Compound	Case	Theory	Remark	ω_soft (E ∥ a) [cm-1]	Soft-mode frequency (E ∥ b) [cm-1]	c-axis soft-mode frequency [cm-1]	Relative weight of the soft mode in the phonon part of the permittivity (E ∥ a)	Soft-mode fraction of the ionic dielectric constant along b	Δε_soft/ε_ion along c
a (001) superlattice of perovskite SrTiO3 and SrZrO3	1 and 3 cation planes in turn, stress-free, space group Pc, pseudocubic axes a ≤ b	r²SCAN+rVV10	this method missed its lab check; the cell is polar, so this may be a frozen ferroelectric's response; omits the quantum motion that keeps real SrTiO3 non-polar	96	96	96	0.09	0.09	0.12
rutile TiO2 with 1 Zn for Ti and 1 interstitial Zn in 8 formula units	lowest arrangement found, stress-free, space group P1, the ideal rutile cell's axes a ≤ b	r²SCAN+rVV10	this method missed its lab check; functionals give different forms of the rutile cell; functionals disagree on whether it's polar; the cell is polar, so this may be a frozen ferroelectric's response; undoped rutile TiO2 comes out much too soft	29	29	29	0.25	0.10	0.25
SrHfO₃ (perovskite, 8 f.u. cell, 1 C in place of Hf)	stress-relaxed, space-group P1, pseudocubic cell edges a ≤ b ≤ c	LDA	the same calculation in r2SCAN+rVV10 missed its lab check	251	228	246	0.10	0.13	0.07
perovskite cell of 8 CaTiO₃ units with co-substitution of 1 Ca by Bi and 1 Ti by Sc	single quasirandom supercell with P1 symmetry at zero stress, pseudocubic axes a, b, c from shortest to longest	PBEsol	the same calculation in r2SCAN+rVV10 missed its lab check; the perovskite cell's tilts and polarity may come from its cation order; functionals disagree on how polar it is; the cell is polar, so this may be a frozen ferroelectric's response	107	92	127	0.48	0.16	0.22